DFT results

DFT-r2SCAN predicts that v_Zr-mediated Ge_Zr diffusion in m-zirconia (path: the lowest for long-range travel along one line, charge -4) (remark: a rival form or path lies close; not checked against measurements) has a migration barrier at a hydrostatic volumetric strain of -1.5% of 2.507 eV, a migration barrier at a hydrostatic volumetric strain of +1.5% of 2.640 eV, an activation energy for migration under -2% biaxial strain in the (001) plane of 2.101 eV, an activation energy for migration under +2% biaxial strain in the (001) plane of 2.973 eV, a diffusion barrier under uniaxial [100] loading, strain -1% of 2.481 eV and a diffusion barrier under uniaxial [100] loading, strain +1% of 2.720 eV. DFT-r2SCAN predicts that H migration by the interstitial mechanism in HfO2 in Pca21 (path: the lowest for long-range travel along one line, charge +1) (remark: a rival form or path lies close; not checked against measurements) has a migration barrier at a hydrostatic volumetric strain of -1.5% of 0.834 eV, a migration barrier at a hydrostatic volumetric strain of +1.5% of 0.818 eV, an activation energy for migration under -2% biaxial strain in the (001) plane of 0.897 eV, an activation energy for migration under +2% biaxial strain in the (001) plane of 0.729 eV, a diffusion barrier under uniaxial [100] loading, strain -1% of 0.840 eV and a diffusion barrier under uniaxial [100] loading, strain +1% of 0.810 eV. DFT-r2SCAN gives N_i diffusion in 3C-silicon carbide in F-43m (path: the lowest for long-range travel, charge +1) (remark: a change of spin could lower the barrier; not checked against measurements) a migration barrier at a hydrostatic volumetric strain of -1.5% of 2.678 eV, a migration barrier at a hydrostatic volumetric strain of +1.5% of 2.738 eV, a migration energy at -2% biaxial strain in the (001) plane for the most favorable orientation of 2.645 eV, a migration energy at +2% biaxial strain in the (001) plane for the most favorable orientation of 2.739 eV, a diffusion barrier for the most favourable orientation under uniaxial [110] loading, strain -1% of 2.677 eV and a diffusion barrier for the most favourable orientation under uniaxial [110] loading, strain +1% of 2.687 eV. DFT-r2SCAN gives Ag_i diffusion in β-silicon nitride (path: the lowest for long-range travel along one line, charge 0) (remark: the supercell may bias an open shell's anisotropy; not checked against measurements) a migration barrier at a hydrostatic volumetric strain of -1.5% of 0.092 eV, a migration barrier at a hydrostatic volumetric strain of +1.5% of 0.091 eV, an activation energy for migration under -2% biaxial strain in the (001) plane of 0.114 eV, an activation energy for migration under +2% biaxial strain in the (001) plane of 0.072 eV, a diffusion barrier under uniaxial [100] loading, strain -1% of 0.098 eV and a diffusion barrier under uniaxial [100] loading, strain +1% of 0.092 eV. DFT-r2SCAN predicts that Sn migration by the vacancy mechanism in wurtzite GaN in P63mc (path: the lowest for long-range travel within one plane, on Ga's site, paired with a vacancy of Ga, charge -2) (remark: a rival form or path lies close; not checked against measurements) has a migration barrier at a hydrostatic volumetric strain of -1.5% of 2.431 eV, a migration barrier at a hydrostatic volumetric strain of +1.5% of 2.386 eV, an activation energy for migration under -2% biaxial strain in the (001) plane of 2.452 eV, an activation energy for migration under +2% biaxial strain in the (001) plane of 2.313 eV, a diffusion barrier for the most favourable orientation under uniaxial [100] loading, strain -1% of 2.407 eV and a diffusion barrier for the most favourable orientation under uniaxial [100] loading, strain +1% of 2.376 eV. DFT-r2SCAN predicts that Hf_i diffusion in CuAu-I ordered As2GaIn in P-4m2 (an ordered alloy, path: the lowest for long-range travel within one plane, charge +2) (remark: a rival form or path lies close; not checked against measurements) has a migration barrier at a hydrostatic volumetric strain of -1.5% of 1.082 eV, a migration barrier at a hydrostatic volumetric strain of +1.5% of 1.174 eV, an activation energy for migration under -2% biaxial strain in the (001) plane of 1.000 eV, an activation energy for migration under +2% biaxial strain in the (001) plane of 1.207 eV, an activation energy for migration in the most favorable orientation, uniaxially stressed to -1% strain along [100] in tetragonal-cell indexing of 1.101 eV and an activation energy for migration in the most favorable orientation, uniaxially stressed to +1% strain along [100] in tetragonal-cell indexing of 1.145 eV. DFT-PBEsol predicts that v_Si-mediated Ge_Si diffusion in C54 titanium disilicide (path: the lowest for long-range travel along one line) (remark: a rival form or path lies close; not checked against measurements) has a migration barrier at a hydrostatic volumetric strain of -1.5% of 0.793 eV, a migration barrier at a hydrostatic volumetric strain of +1.5% of 0.755 eV, an activation energy for migration under -2% biaxial strain in the (001) plane of 0.791 eV, an activation energy for migration under +2% biaxial strain in the (001) plane of 0.757 eV, a diffusion barrier under uniaxial [100] loading, strain -1% of 0.802 eV and a diffusion barrier under uniaxial [100] loading, strain +1% of 0.748 eV. DFT-r2SCAN predicts that C_i diffusion in zincite (zinc oxide) (path: the lowest for long-range travel within one plane, charge +2) (remark: a rival form or path lies close; not checked against measurements) has a migration barrier at a hydrostatic volumetric strain of -1.5% of 0.942 eV, a migration barrier at a hydrostatic volumetric strain of +1.5% of 1.010 eV, an activation energy for migration under -2% biaxial strain in the (001) plane of 0.824 eV, an activation energy for migration under +2% biaxial strain in the (001) plane of 1.113 eV, a diffusion barrier for the most favourable orientation under uniaxial [100] loading, strain -1% of 0.942 eV and a diffusion barrier for the most favourable orientation under uniaxial [100] loading, strain +1% of 0.979 eV. DFT-r2SCAN predicts that v_O-mediated Cl_O diffusion in cubic yttrium oxide (path: the lowest for long-range travel, charge +3) (remark: a rival form or path lies close; not checked against measurements) has a migration barrier at a hydrostatic volumetric strain of -1.5% of 1.884 eV, a migration barrier at a hydrostatic volumetric strain of +1.5% of 1.734 eV, a migration energy at -2% biaxial strain in the (001) plane for the most favorable orientation of 1.906 eV, a migration energy at +2% biaxial strain in the (001) plane for the most favorable orientation of 1.626 eV, a diffusion barrier for the most favourable orientation under uniaxial [110] loading, strain -1% of 1.879 eV and a diffusion barrier for the most favourable orientation under uniaxial [110] loading, strain +1% of 1.733 eV. DFT-PBEsol predicts that Pd migration by the vacancy mechanism in Mo in Im-3m (path: the lowest for long-range travel, on Mo's site, paired with a vacancy of Mo) (remark: this method missed its lab check) has a migration barrier at a hydrostatic volumetric strain of -1.5% of 1.294 eV, a migration barrier at a hydrostatic volumetric strain of +1.5% of 1.285 eV, a migration energy at -2% biaxial strain in the (110) plane for the most favorable orientation of 1.170 eV, a migration energy at +2% biaxial strain in the (110) plane for the most favorable orientation of 1.156 eV, a diffusion barrier for the most favourable orientation under uniaxial [100] loading, strain -1% of 1.284 eV and a diffusion barrier for the most favourable orientation under uniaxial [100] loading, strain +1% of 1.282 eV. DFT-PBEsol gives In migration by the vacancy mechanism in rock-salt TiN in Fm-3m (path: the lowest for long-range travel, on Ti's site, paired with a vacancy of Ti) (remark: a rival form or path lies close; not checked against measurements) a migration barrier at a hydrostatic volumetric strain of -1.5% of 4.143 eV, a migration barrier at a hydrostatic volumetric strain of +1.5% of 3.778 eV, a migration energy at -2% biaxial strain in the (001) plane for the most favorable orientation of 4.155 eV, a migration energy at +2% biaxial strain in the (001) plane for the most favorable orientation of 3.394 eV, a diffusion barrier for the most favourable orientation under uniaxial [100] loading, strain -1% of 3.948 eV and a diffusion barrier for the most favourable orientation under uniaxial [100] loading, strain +1% of 3.836 eV. DFT-r2SCAN gives N migration by the vacancy mechanism in α-Al2O3 in R-3c (path: the lowest for long-range travel, on O's site, paired with a vacancy of O, charge -1) (remark: a rival form or path lies close; a doubtful electronic state; not checked against measurements) a migration barrier at a hydrostatic volumetric strain of -1.5% of 5.195 eV, a migration barrier at a hydrostatic volumetric strain of +1.5% of 4.930 eV, an activation energy for migration under -2% biaxial strain in the (001) plane of 5.421 eV, an activation energy for migration under +2% biaxial strain in the (001) plane of 4.657 eV, a diffusion barrier for the most favourable orientation under uniaxial [100] loading, strain -1% of 5.151 eV and a diffusion barrier for the most favourable orientation under uniaxial [100] loading, strain +1% of 5.003 eV.